compound & space group & case & theory & remark & result \\
\hline
amorphous InGaZnO$_{4}$ & - & In atom (neighbours O at 2.02, 2.07, 2.22 and 2.22 Å; H at 1.74 Å; nearest metal Ga at 3.00 Å; 1.74 Å from the defect) at an O vacancy holding one H (charge -1; as H on metal; the missing O was bonded to 3 In; nearest metals In at 1.7 Å, In at 1.8 Å, In at 2.2 Å, Zn at 3.1 Å and In at 3.2 Å) & r2SCAN ΔSCF & not checked against measurements; a learned potential made the glass; it may ionize in a larger cell; metals trap two of the electrons, and in HSE06 such forms are almost never as stable as charge +1; without the cell's charged background, about 0.2 eV higher per unit of positive charge & core-electron binding energy shift ΔCEBE of In 3d from the In mean in the defect-free film -0.60 eV \\
the reaction Ta(NH3)(Cp)* → Ta(NH3)* + (Cp)* on N-terminated ε-TaN(10-11) & - & - & harmonic transition-state theory on r2SCAN+rVV10//rev-vdW-DF2 & the same calculation in rev-vdW-DF2 missed its lab check on barriers; the barrier may be far too high, as the path may not begin at the reactant's lowest pose; DFT didn't follow the whole path & log10 of the rate constant of the forward reaction in s⁻¹ at 200 °C -2.8; log10 of the rate constant of the forward reaction in s⁻¹ at 300 °C 0.4; log10 of the rate constant of the forward reaction in s⁻¹ at 400 °C 2.6; common logarithm of the rate constant of the back reaction in s⁻¹ per site, at 300 °C and unit coverages 6.1 \\
Al substitution for Si at the (103)[010] symmetric tilt GB in C11b-type WSi$_{2}$ & - & A = 1.00 nm² per solute & PBEsol & not checked against measurements & segregation energy at the most stable site, relative to a substitutional site in bulk WSi$_{2}$ (negative = favorable segregation) -0.29 eV \\
amorphous ternary oxide containing indium and gallium in a mole ratio of 1 to 1 & - & O atom (bonded to 1 In and 2 Ga; 2.68 Å from the defect) at interstitial H (charge -1; as H on metal; nearest metals Ga at 1.7 Å, Ga at 2.0 Å, In at 3.1 Å, In at 3.1 Å and In at 3.3 Å) & r2SCAN & such values missed their lab check; a learned potential made the glass; usually not the lowest form at this charge & ¹⁷O C_Q 5.29 MHz; EFG asymmetry parameter η 0.21 \\
Sn atom inserted into amorphous SiBCN containing 8% H & - & mean of per-cell minimum-energy sites & r2SCAN+rVV10 on r2SCAN geometries & not checked against measurements; the glass is a bond-switching model; the guest binds to a flaw of the glass in some cells; a charge between them is left out, as it didn't stay on the guest; inside a band & transition level (4+/2+) above E$_{v}$ -0.48 eV \\
gaseous WO2 & - & name: tungsten dioxide & PBE0-D3(BJ)//ωB97X-D3(BJ) & - & adiabatic electron affinity 2.09 eV \\
zirconium oxide & P4$_{2}$/nmc & indium-on-zirconium substitution & r2SCAN with HSE06 band edges & the host's gap may be too narrow; the carriers probably lie mostly on the host's atoms; this method missed its lab check & transition level (1+/1−) above E$_{v}$ 1.40 eV; transition level (1+/1−) below E$_{c}$ 4.31 eV \\
diamond cubic elemental silicon & Fd$\bar{3}$m & iodine on a lattice site, q = +2, 1 unpaired spin, without phonon-carrier scattering & PBEsol (partly with r2SCAN force constants) + T-matrix and Boltzmann transport & the same calculation in r2SCAN missed its lab check on dopants that give free carriers; leaves out scattering by the defect's spin or reorientation; from a small supercell, whose images affect the defect strongly & defect density threshold for 10% suppression of κ$_{ph}$ at T = 300 K 1.7e+18 per cm³; defect density threshold for 50% suppression of κ$_{ph}$ at T = 300 K 4e+19 per cm³ \\
reaction Si$_{3}$H$_{8}$* + F* → SiH$_{3}$SiH$_{2}$SiH$_{2}$* + HF* on Si-terminated C54-TiSi$_{2}$(111) precovered with 13.2 F per nm² & - & slab cell with a surface area of 1.36 nm² & optB88-vdW//rev-vdW-DF2 & the same calculation in rev-vdW-DF2 missed its lab check on clean surfaces' barriers; the surface itself rearranges; the layer rearranges into a lower form than its reference; it may split as it lands; the layer has a lower arrangement that the search missed; the barrier may be too high, as the path starts above the reactants' lowest state; the search may have missed a lower arrangement of the layer; may include a further rebuilding of the surface; the layer is metastable & energy barrier measured from the isolated adsorbed reactants 2.72 eV \\
Si$_{0.5}$Ge$_{0.5}$(100) fully covered by OH–Si–Ge–H dimers, with the adsorbates on alternating sides of the row & - & etch step (*GeH)(*Si)2Si(OH) + H2O(g) + H2O(g) → (*GeH)(*Si)Si(OH)2 + *SiH + H2O(g) (H2O breaking the Si-Si back bond, with a second H2O as the proton's relay), target Si bound before the step to O at 1.66 Å, Ge at 2.47 Å and two Si neighbours at 2.35 and 2.36 Å, 2.36 Å bond severed, in-plane cell area 1.22 nm² & transition-state theory on r2SCAN+rVV10 & this method missed its lab check on barriers; one random arrangement of the alloy & log10 of the forward rate constant (s⁻¹) at 25 °C, starting from the adsorbed reactant -17.3; log10 of the forward rate constant (s⁻¹) at 250 °C, starting from the adsorbed reactant -5.4; log10 of the forward rate constant (s⁻¹) at 600 °C, starting from the adsorbed reactant 0.9 \\
bilayer of ZrSSe (Se-Zr-S from the bottom) on GaSe midway between AbbA BaC and AbbA CbA stacking & - & sites labeled bottom to top, uppercase for anions and lowercase for cations, strained to the same lattice parameter & HSE06-D3(BJ) on r2SCAN+rVV10 geometries & not checked against measurements & change in electrostatic potential from the bottom vacuum to the top vacuum 17.6 mV \\
magnesium aluminium oxide spinel & - & potassium-on-magnesium substitution & DD-RSH-CAM & this method missed its lab check on levels & zero-phonon energy for electron capture at a centre of charge 0 6.29 eV; reorganisation energy λ for electron capture by a centre of charge 0 1.58 eV; mean phonon energy ħω for electron capture at q = 0 81 meV; S (Huang–Rhys, lower bound) for e⁻ capture at q = 0 19.4; classical barrier for nonradiative electron capture in the 0 charge state 3.51 eV; photoluminescence peak energy for radiative recombination of a conduction-band electron with the defect in charge state 0 4.71 eV \\
In-Ga-Zn oxide (amorphous, 2:1:3 metal atomic ratio) & - & Zn atom (bonded to 4 O; 1.77 Å from the defect) at an O vacancy (charge +2; the missing O was bonded to 2 In and 2 Zn; nearest metals Zn at 1.8 Å, In at 2.6 Å, Zn at 2.6 Å, In at 2.7 Å and In at 3.4 Å) & LAK on r2SCAN geometries & such values missed their lab check; a learned potential made the glass; includes a lasting rearrangement of the glass & zinc-67 quadrupolar coupling C_Q 19.6 MHz \\
Cl substituting for Ir at the coincidence interface of IrAl(110) with Ta-terminated WC-type TaN(0001) & - & area per solute 1.14 nm², supercell with 9:16 surface cells, rotation angle 5.9°, in-plane strains in TaN of -0.4% and -4.2% & r2SCAN & not checked against measurements; an idealized interface, with no sites tried inside the TaN & segregation energy at the most stable site, relative to a substitutional site in bulk IrAl (negative = favorable segregation) -1.63 eV \\
amorphous Ga$_{2}$O$_{3}$ & - & Ga atom (with a share of the trapped electrons; neighbours O at 1.85, 1.88 and 1.92 Å; nearest metal Ga at 2.42 Å; 2.95 Å from the defect) at interstitial H (charge -1; as a hydroxyl; nearest metals Ga at 2.4 Å, Ga at 2.5 Å, Ga at 2.8 Å, Ga at 3.0 Å and Ga at 3.0 Å) & r2SCAN & a learned potential made the glass; metals trap two of the electrons; includes a lasting rearrangement of the glass & defect-induced increase in the s-electron population of the atom's sphere 0.09 \\
H-terminated Ge(110) (one H per surface Ge atom) & - & etch step (*Ge)(*GeH)2Ge• + CF3I(g) → (*Ge)(*GeH)2GeI + CF3(g) (the dangling bond taking I from CF3I), A$_{cell}$ = 1.36 nm² & RPBE//r2SCAN+rVV10 & not checked against measurements & E$_{ads}$ of the reactant (negative if bound) 0.14 eV; energy of reaction for infinitely separated reactants and products 0.03 eV; energy of the adsorbed products relative to the separated reactants 0.09 eV; energy required to desorb the volatile reaction product -0.05 eV \\
CuCl surface with (110) orientation & - & ligand transfer Cl* + BBr3 → Br* + BClBr2, which hands Br to a top Cu atom (originally bonded to 3 Cl), 1.60 nm² slab cell & transition-state theory on r2SCAN+rVV10 & this method missed its lab check on barriers; the whole slab distorted, so it may not be the real surface & log10 of the rate per empty site in s⁻¹ for gas-phase reactant at 1 Torr crossing the barrier at 150 °C 0.5; log10 of the rate per empty site in s⁻¹ for gas-phase reactant at 1 Torr crossing the barrier at 250 °C 0.4; log10 of the rate per empty site in s⁻¹ for gas-phase reactant at 1 Torr crossing the barrier at 350 °C 0.4; base-10 logarithm of the forward rate constant in s⁻¹ at 150 °C, with the adsorbed state as the initial state 5.5; base-10 logarithm of the forward rate constant in s⁻¹ at 250 °C, with the adsorbed state as the initial state 6.7; base-10 logarithm of the forward rate constant in s⁻¹ at 350 °C, with the adsorbed state as the initial state 7.4 \\
periclase (magnesium monoxide) & - & boron-on-oxygen substitution, atoms exchanged with reservoirs of the pure elements & HSE06 & not checked against measurements & energy of formation for net charge +4 with the electron chemical potential at the VBM -1.45 eV \\
bare Rh(111) surface & - & surface Rh atom (bonded to H and 9 Rh, and to Si of the adsorbate; 0.1 Å above the adsorbate-free surface's top heavy atom; one of 2 alike) beside intact adsorbed SiH2, coverage = 1.01/nm2 & r2SCAN+rVV10 & partly dissociated, with a bond stretched by over 18%; at best metastable, as a reacted form is lower & interatomic distance between bonded Rh and H atoms 1.63 angstrom; smallest bonded Rh–Rh distance 2.65 angstrom; d$_{max}$(Rh–Rh) 2.77 angstrom; Rh–Si bond length to the adsorbate 2.37 angstrom \\
dissociation of SiH$_{2}$Br* into SiH$_{2}$* and Br* on the Si-terminated HfSi(210) surface (lattice parameters b < c < a) & - & - & harmonic transition-state theory on optB88-vdW//rev-vdW-DF2 & the same calculation in rev-vdW-DF2 missed its lab check on barriers & log10 of the rate constant of the forward reaction in s⁻¹ at 200 °C 8.4; log10 of the rate constant of the forward reaction in s⁻¹ at 300 °C 9.1; log10 of the rate constant of the forward reaction in s⁻¹ at 400 °C 9.6; common logarithm of the rate constant of the back reaction in s⁻¹ per site, at 300 °C and unit coverages 5.9 \\
the reaction (CH3)2NNH2* → N(CH3)2* + NH2* on Mo(110) precovered with 10.7 CO per nm² & - & 1.12 nm² cell & RPBE//rev-vdW-DF2 & - & transition-state destabilisation relative to the clean surface, both energies referenced to the gas (positive = less stable) 2.90 eV \\
hydroxylated monoclinic HfO$_{2}$(001) slab carrying 7.6 bridging OH groups per square nanometer & - & band of the bend of OH bonded to two Hf (the 2nd highest in wavenumber of 4 such; 2 modes per cell) at the reacting site before the step O-H* + (O)2HfCl2* → (O)3HfCl* + HCl (earlier: HfCl4 binds at O-H and loses Cl as HCl, then the grafted group loses Cl as HCl to another O-H; one surface proton had also moved), 1.1 nm² per periodic cell & rev-vdW-DF2 & not checked against measurements & absolute IR intensity A per cell (E-field perpendicular to the surface) 35 km/mol \\
short-circuited TiN(111)/Pca2_1-Hf$_{0.5}$Zr$_{0.5}$O$_{2}$(001)/TiN(111) heterostructure with each electrode terminated by its Ti plane & - & 8 cation layers, ordered alloy, rock-salt TiN strained to match the film, abrupt interfaces, single domain, polarization referenced to cubic fluorite & PBEsol with a finer k-mesh on r2SCAN+rVV10 geometries & the same calculation in r2SCAN+rVV10 missed its lab check; includes any change in the interface's bonding & change in the interfacial barrier E$_{C}$ − E$_{F}$ on ferroelectric switching (P away from minus toward the electrode) 0.46 eV \\
C on Ga's site with added H near the interface of Al2O3 on GaN(0001) & - & in the GaN, 3.3 Å away from interface 1 with Al$_{2}$O$_{3}$, gallium face (0001) & HSE06 & one site in one model; the passivant doesn't stay bonded at the defect; not checked against measurements & ΔE(passivation) with H$_{2}$ molecules as the source or sink of atoms, for ε$_{F}$ at midgap in GaN (negative values exothermic) -0.99 eV \\
amorphous ternary oxide containing indium and zinc in a mole ratio of 5 to 1 & - & O atom (neighbours In at 2.09 Å (which has 4 O), In at 2.13 Å (4 O), In at 2.26 Å (6 O), In at 2.34 Å (6 O); 2.61 Å from the defect) at an O vacancy (charge +2; the missing O was bonded to 3 In and 1 Zn; nearest metals Zn at 2.5 Å, In at 2.6 Å, In at 2.7 Å, In at 2.7 Å and In at 3.0 Å), broadened by 1 eV, energy scale aligned to the experimental peak of ZnO & LAK with a full core hole on r2SCAN geometries & such values missed their lab check; a learned potential made the glass & rising-edge energy at 0.25 Mb in the O K-edge absorption spectrum 531.18 eV; O K-edge XAS centroid (528–548 eV) 538.10 eV; energy position of peak 1 of 2 in the O K-edge X-ray absorption near-edge structure 532.9 eV; energy position of oxygen K-edge XANES peak 2 of 2 538.9 eV \\
SiO$_{2}$-on-silicon system with (110) substrate orientation & - & Si atom (bonded to 1 H at 1.48 Å, 1 O at 1.77 Å and 2 Si at 2.29 to 2.30 Å; bonded to the added H; 1.0 Å into the Si from the interface) at interstitial H (charge +1; 0.1 Å into the amorphous SiO2 from the interface) in a stack & HSE06 ΔSCF & atoms' shifts narrowly missed their lab check; one small model of the interface; the frozen core made Si's shifts 12% too large in test molecules & E$_{B}$(Si 2p, with defect) − E$_{B}$(Si 2p, same atom without defect) 0.97 eV \\
hexagonal La$_{2}$O$_{3}$(0001) hydroxylated to 10.0 OH groups/nm² & - & Ti atom (in Cl3Ti; bonded to 3 Cl, and to 3 O of the surface) of the adsorbed product of the step O-H* + TiCl4 → O-TiCl3* + HCl, coverage = 0.83/nm2 & PBEsol ΔSCF on r2SCAN+rVV10 geometries & its lab check passed, but had no case like this; one of several forms of this termination; the surface is metastable, as it has a lower form; its calibration, in a metal, may not carry over; the product may have lower forms; a little less sure, as it converged slowly; less sure for a transition metal in a compound & Ti 2p3/2 BE (vs. E$_{vac}$ of the adsorbate-free surface, one-point calibration to experiment) 460.81 eV \\
amorphous ternary oxide containing gallium and zinc in a mole ratio of 5 to 1 & - & melt-quench model no. 7, without defects & HSE06 ΔSCF on r2SCAN geometries & such values missed their lab check; a learned potential made the glass & offset of the mean oxygen 1s minus gallium 2p binding-energy difference from the crystalline beta-Ga$_{2}$O$_{3}$ value -0.01 eV; Δ[E$_{B}$(O 1s) − E$_{B}$(Zn 2p)] (mean binding energies, relative to crystalline ZnO) 0.01 eV \\
C & Fd-3m & vacancy of C next to interstitial H, net spin 1 μB at charge 0 and 2 μB at charge -1 & HISS & may be a broken-symmetry spin state; this method missed its lab check & acceptor level (0/1−) above E$_{v}$ 2.88 eV; acceptor level (0/1−) below E$_{c}$ 3.14 eV \\
GaAl$_{7}$N$_{8}$ & Cm & argon in an interstitial position, ordered alloy & HSE06 & the carriers may be the host's own; a lower state may be missing; the guest may have taken a host atom's site; a charge may not be stable; the host's gap may be too narrow; this method missed its lab check & transition level (4+/3+) above E$_{v}$ 0.04 eV; transition level (4+/3+) below E$_{c}$ 5.19 eV \\
c-boron nitride & - & carbon-on-boron substitution next to a carbon-on-boron substitution, charge 0, C2v symmetry, atom: one of the defect's two C, with 3 N and 1 C as neighbours & r2SCAN & - & largest wavenumber from the one-atom partial Hessian (rest of the lattice frozen) 1054 1/cm; Einstein wavenumber along the intermediate principal axis (all other atoms fixed) 1043 1/cm; Einstein wavenumber along the softest principal axis (all other atoms fixed) 809 1/cm \\
zirconium disilicide & Cmcm & platinum diffusion by exchange with a vacancy, Zr-site substitution with a V_Zr partner, c < a < b setting & r2SCAN & - & Bader charge on Pt at the saddle point -1.89 e; transition-state platinum magnetic moment 0 μB; relaxation volume at the saddle point 6.8 Å^3; closest Pt-Si contact in the saddle-point configuration 2.27 angstrom; closest Pt-Zr contact in the saddle-point configuration 2.92 angstrom \\